Calculated properties

formula, space group, case, theory, remark, ΔE_sub [eV]
SnGeSi₁₀, #25, "P on the Si site (site 8 of 10), site fraction 1/20", r²SCAN, -, 0.16
NaGaGeO₄, #82, "Sn on the Ga site, site fraction 1/5", PET-OMat-S (machine-learned potential), -, 2.12
fergusonite LaNbO₄, #15, "vanadium on the Nb site, site fraction 1/4", HSE06, doubtful: it includes the strain energy of another functional's geometry, 1.03
Ru6CoAg, P4/mmm, "Cd substituting for Ag, 1 in 4", LDA, doubtful: it includes the strain energy of another functional's geometry, -0.16
hexagonal ZrP, -, "Hf on the Zr site, site fraction 1/16", r²SCAN, -, 0.24
TaSe₂, #8, "Si on the Se site (site 1 of 2), site fraction 1/24", r²SCAN+D3(BJ), -, 2.32
Hf₂TiInC, #10, "Cd on the In site, site fraction 1/6", PET-OMat-S (machine-learned potential), -, 0.23
InNiO3, R3c, "Co substituting for Ni, 1 in 8", PBEsol, -, -0.52
Ga7As3Sb4, Cm, "Pb substituting for Ga (site 5 of 7), 1 in 21", BEEF-vdW, -, 1.34
MoAs₂, #12, "Se on the Mo site, site fraction 1/12", MACE-MPA-0 (machine-learned potential), -, 2.90
Y₂Ir₃AuSi₄, #21, "Ge on the Si site (site 2 of 3), site fraction 1/12", PBEsol, -, 0.71
ScNb₂Al, #123, "Ti on the Sc site, site fraction 1/8", r²SCAN+D3(BJ), -, -0.26
HfNiSi₂, #129, "Ag on the Ni site, site fraction 1/8", SevenNet-0 (machine-learned potential), -, 2.33
ullmannite-type IrSbS, -, "Br on the S site, site fraction 1/8", LDA, doubtful: it includes the strain energy of another functional's geometry, 1.96
Y₆Sb₅Se, #12, "As on the Sb site (site 2 of 3), site fraction 1/15", PBEsol, -, -0.67
Zr6Bi2As, P31m, "Hf substituting for Zr (11-fold site), 1 in 18", r²SCAN, -, 0.48